According to r2SCAN-D4//ωB97X-D3(BJ), the Mn(CO)3 + I⁺ + 2e⁻ channel in the electron ionization of gas-phase MnI(CO)3 (remark: not checked against measurements; includes a large, rough spin-orbit shift; a ground state's spin is unsure) has a thermochemical onset at 0 K of 13.48 eV.

According to CCSD(T)//ωB97X-D3(BJ), the gas-phase dissociative electron attachment e⁻ + Mo(O)EtCl → Mo(O)Et + Cl⁻ (remark: not checked against measurements; some of this molecule's thresholds have a large triples correction; a ground state's spin is unsure) has a thermochemical onset at 0 K of 1.19 eV.

According to CCSD(T)//ωB97X-D3(BJ), the gas-phase ion-pair formation e⁻ + PbI3 → PbI2⁺ (rearranged) + I⁻ + e⁻ (remark: not checked against measurements) has a thermochemical onset at 0 K of 6.18 eV.

According to CCSD(T)//ωB97X-D3(BJ), the gas-phase ion-pair formation e⁻ + GeH3(OMe) → GeH2(OMe)⁺ + H⁻ + e⁻ (remark: not checked against measurements) has a thermochemical onset at 0 K of 10.07 eV.

At the r2SCAN-D4//ωB97X-D3(BJ) level, the gas-phase ion-pair formation e⁻ + MnI(CO)3 → Mn(CO)3⁺ + I⁻ + e⁻ (remark: not checked against measurements; a ground state's spin is unsure) shows a thermochemical onset at 0 K of 7.39 eV.

According to r2SCAN-D4//ωB97X-D3(BJ), the gas-phase dissociative ionization e⁻ + Ga(OMe)3 → Ga(OMe)2 + OCH3⁺ (rearranged) + 2 e⁻ (remark: not checked against measurements) has a thermochemical onset at 0 K of 10.84 eV.

At the r2SCAN-D4//ωB97X-D3(BJ) level, the gas-phase ion-pair formation e⁻ + MnOF → MnF⁺ + O⁻ + e⁻ (remark: not checked against measurements) shows a thermochemical onset at 0 K of 10.92 eV.

At the PBE0-D3(BJ)//ωB97X-D3(BJ) level, the gas-phase dissociative electron attachment e⁻ + V(OMe) → V⁻ + OCH3 (remark: not checked against measurements) shows a thermochemical onset at 0 K of 3.33 eV.

According to r2SCAN-D4//ωB97X-D3(BJ), the gas-phase dissociative electron attachment e⁻ + CF2I → CF2 + I⁻ (remark: not checked against measurements) has a thermochemical onset at 0 K of -1.83 eV.

According to CCSD(T)//ωB97X-D3(BJ), the gas-phase dissociative electron attachment e⁻ + Se(iPr)Cl → Se(iPr) + Cl⁻ (remark: not checked against measurements) has a thermochemical onset at 0 K of -0.85 eV.

According to r2SCAN-D4//ωB97X-D3(BJ), dissociative electron capture by gaseous CuCl(N2) to give Cu(N2)⁻ and atomic chlorine (remark: not checked against measurements) has a thermochemical onset at 0 K of 3.94 eV.

At the ωB97M-V//ωB97X-D3(BJ) level, the gas-phase dissociative electron attachment e⁻ + TaCl2(OMe) → TaCl2⁻ + OCH3 (remark: not checked against measurements; spin-contaminated; a ground state's spin is unsure) shows a thermochemical onset at 0 K of 3.44 eV.